Simulation summary

Stillinger-Weber (force field) predicts that trigonal ordered HgS0.5Se0.5 (P3m1) ((0001)-plane biaxial strain: -0.75%) (remark: without LO-TO splitting) has an ω_max(Γ) of 341 cm-1.

GGA-PBEsol predicts that CdZnAl4O8 (F-43m) (remark: without LO-TO splitting) has an ω_max(Γ) of 815 cm-1.

MACE-MPA-0 (machine-learned potential) predicts that tetragonal SnWO5 (tin tungsten oxide) (I4mm) (remark: without LO-TO splitting) has an ω_max(Γ) of 929 cm-1.

GGA-PBEsol gives tetragonal Mo-Ni compound MoNi (P4/mmm) ((001)-plane biaxial strain: +1.6%) (remark: without LO-TO splitting) an ω_max(Γ) of 232 cm-1.